Simulation summary

Q: What does r²SCAN give for a (110)-oriented surface of Pd$_{4}$Ca$_{2}$Ge$_{3}$ in #64?
A: The work function is 3.74 eV.

Q: What does r²SCAN give for a (411)-oriented surface of Ir$_{5}$Ru$_{4}$ in #139?
A: The work function is 5.07 eV.

Q: What does r²SCAN give for a (102)-oriented surface of AuLa in #62?
A: The work function is 2.91 eV.

Task: estimate the r²SCAN result for a (100)-oriented surface of Ni$_{2}$Zr$_{2}$Hf$_{3}$ in #65 (no spin).
Answer: work function 3.89 eV

Task: estimate the r²SCAN result for a (10$\bar{1}$0)-oriented surface of RhV$_{2}$C in #194.
Answer: work function 4.55 eV

Task: estimate the r²SCAN result for a (110)-oriented surface of Ir$_{2}$Y$_{2}$Si in #15.
Answer: work function 2.73 eV

Q: What does r²SCAN give for a (201)-oriented surface of Al$_{6}$Fe in #63 (no spin)?
A: The work function is 4.17 eV.

Q: What does r2SCAN+rVV10 give for a (10$\bar{1}$2)-oriented surface of Pb$_{3}$Dy$_{5}$N in #193?
A: The work function is 3.22 eV.

Q: What does r²SCAN give for a (001)-oriented surface of Rh$_{4}$Ni$_{3}$ in #139?
A: The work function is 4.67 eV.

Q: What does r²SCAN give for a (310)-oriented surface of A15 IrV$_{3}$ in #223?
A: The work function is 4.34 eV.

Task: estimate the r2SCAN+rVV10 result for a (100)-oriented surface of Bi$_{3}$Pt$_{2}$Sb in #4.
Answer: work function 4.31 eV

Q: What does r²SCAN give for a (31$\bar{1}$)-oriented surface of Ti$_{2}$CoS$_{4}$ in #12?
A: The work function is 4.92 eV.

Q: What does r²SCAN give for a (10$\bar{1}$0)-oriented surface of C36 Zn$_{2}$Nb?
A: The work function is 4.33 eV.

Q: What does r²SCAN give for a (100)-oriented surface of Zn$_{4}$Zr$_{3}$Mg in #139?
A: The work function is 4.21 eV.

Q: What does r²SCAN give for the (102) surface of ThMo2Si2C in P4/mmm?
A: The work function is 3.95 eV.

Q: What does r²SCAN give for the (111) surface of MnPt4 in Cmmm?
A: The work function is 4.98 eV.

Q: What does r²SCAN give for a (10$\bar{1}$0)-oriented surface of Sn$_{2}$GaFe$_{3}$ in #191?
A: The work function is 4.50 eV.

Task: estimate the r²SCAN result for the (112) surface of CaPtIn2 in Cmcm.
Answer: work function 3.87 eV

Task: estimate the r²SCAN result for a (111)-oriented surface of GaNiV$_{6}$ in #200.
Answer: work function 3.92 eV

Q: What does r²SCAN give for a (310)-oriented surface of Bi$_{2}$InAu$_{3}$ in #63?
A: The work function is 4.17 eV.

Task: estimate the r²SCAN result for the (112) surface of Li4PdAl3 in P-4m2.
Answer: work function 3.97 eV

Q: What does r²SCAN give for a (210)-oriented surface of half-Heusler SnInLi?
A: The work function is 4.07 eV.

Task: estimate the r²SCAN result for a (100)-oriented surface of Fe$_{4}$YGe$_{2}$ in #136.
Answer: work function 4.57 eV

Q: What does r²SCAN give for a (110)-oriented surface of Au$_{4}$Ag$_{4}$Pd in #139?
A: The work function is 4.54 eV.

Q: What does r²SCAN give for a (001)-oriented surface of Al$_{2}$Ta$_{3}$Si$_{4}$ in #5?
A: The work function is 4.09 eV.

Task: estimate the r²SCAN result for the (100) surface of ThHg2Sn in Fm-3m.
Answer: work function 3.66 eV

Task: estimate the r²SCAN result for a (101)-oriented surface of AlAu in #62.
Answer: work function 4.79 eV

Task: estimate the r²SCAN result for a (0001)-oriented surface of Ti$_{6}$GeN in #166.
Answer: work function 4.29 eV

Task: estimate the r²SCAN result for a (110)-oriented surface of HfPt$_{2}$Si in #62.
Answer: work function 4.76 eV

Task: estimate the r²SCAN result for a (01$\bar{1}$8)-oriented surface of Ni$_{2}$Fe$_{5}$ in #166.
Answer: work function 4.06 eV

Task: estimate the r²SCAN result for the (081) surface of Mo5B6 in Cmmm.
Answer: work function 4.79 eV

Task: estimate the PBEsol result for the (11-22) surface of Hf5CuSn3 in P63/mcm.
Answer: work function 4.03 eV